Within r2SCAN + dilute-defect thermodynamics, the Si self-interstitial in LaSi2 (I41/amd, tetragonal) (remark: not checked against measurements) is found to have an effective formation energy at low temperature (stoichiometric crystal) of 2.63 eV. Hf on Si's site in HfSi (Pnma) was studied in PBEsol + dilute-defect thermodynamics (remark: not checked against measurements), where its effective formation energy at low temperature (stoichiometric crystal) equals 5.10 eV. Si on Mo's site in MoSi2 (I4/mmm) was studied in RPBE + dilute-defect thermodynamics (remark: not checked against measurements; may not be converged with the cell's size), where its effective formation energy at low temperature (stoichiometric crystal) equals 3.73 eV. Within PBEsol + dilute-defect thermodynamics, antisite Mo on the Al sublattice in Al5Mo (R-3c, rhombohedral) (Wyckoff position 18e (Al)) (remark: not checked against measurements) is found to have an effective formation energy at low temperature (stoichiometric crystal) of 2.17 eV. Antisite Ca on the Al sublattice in Al4Ca (I4/mmm, tetragonal) (4d Wyckoff site of Al) was studied in RPBE + dilute-defect thermodynamics (remark: not checked against measurements), where its effective formation energy at low temperature (stoichiometric crystal) equals 2.52 eV. Within r2SCAN + dilute-defect thermodynamics, the Al self-interstitial in RuAl (Pm-3m, cubic) (forcing a single Ru atom off its regular site) (remark: not checked against measurements; may not be converged with the cell's size; may depend on the cell's size) is found to have an effective formation energy at low temperature (stoichiometric crystal) of 5.36 eV. The Al self-interstitial in Mo3Al (Pm-3n, cubic) was studied in r2SCAN + dilute-defect thermodynamics (remark: not checked against measurements; a host atom left its site as it relaxed; may not be converged with the cell's size), where its effective formation energy at low temperature (stoichiometric crystal) equals 7.28 eV. Antisite Os on the Al sublattice in OsAl (Pm-3m, cubic) was studied in PBEsol + dilute-defect thermodynamics (remark: not checked against measurements; it's magnetic in only some functionals), where its effective formation energy at low temperature (stoichiometric crystal) equals 1.07 eV. Within PBEsol + dilute-defect thermodynamics, the Y self-interstitial in Al2Y (Fd-3m, cubic) (forcing a single Al atom off its regular site) (remark: not checked against measurements) is found to have an effective formation energy at low temperature (stoichiometric crystal) of 4.83 eV. The Si vacancy in ZrSi2 (Cmcm, orthorhombic) (4c Si position, closest atom Si at 2.39 Å) was studied in PBEsol + dilute-defect thermodynamics (remark: not checked against measurements), where its effective formation energy at low temperature (stoichiometric crystal) equals 1.22 eV. Within r2SCAN + dilute-defect thermodynamics, the Al vacancy in Al3Li (Pm-3m, cubic) (remark: not checked against measurements) is found to have an effective formation energy at low temperature (stoichiometric crystal) of 0.88 eV. The Lu vacancy in Al3Lu (Pm-3m, cubic) was studied in PBEsol + dilute-defect thermodynamics (remark: not checked against measurements), where its effective formation energy at low temperature (stoichiometric crystal) equals 1.35 eV. Within PBEsol + dilute-defect thermodynamics, Lu vacancy in LuSi (Cmcm) (remark: not checked against measurements) is found to have an effective formation energy at low temperature (stoichiometric crystal) of 2.26 eV. The Ti vacancy in TiSi (Pnma, orthorhombic) was studied in r2SCAN + dilute-defect thermodynamics (remark: not checked against measurements), where its effective formation energy at low temperature (stoichiometric crystal) equals 2.30 eV. The Al self-interstitial in AuAl2 (Fm-3m, cubic) was studied in r2SCAN + dilute-defect thermodynamics (remark: not checked against measurements), where its effective formation energy at low temperature (stoichiometric crystal) equals 1.47 eV. Within PBEsol + dilute-defect thermodynamics, antisite Cu on the Al sublattice in Cu2Al3 (P-3m1, trigonal) (Al site with multiplicity 1 and Wyckoff letter a) (remark: not checked against measurements) is found to have an effective formation energy at low temperature (stoichiometric crystal) of 0.25 eV.